Computed values

Compound & Symmetry & Case & Method & Work function Φ [eV] \\
\hline
SnSTe & P3m1 & two-dimensional (2D) nanosheet, 2-layer slab & PBEsol+D3(BJ)+SOC & 5.59 \\
PtSi & - & (100) film, about 11 Å thick, with Al for the outermost Si & GGA-PBE & 4.25 \\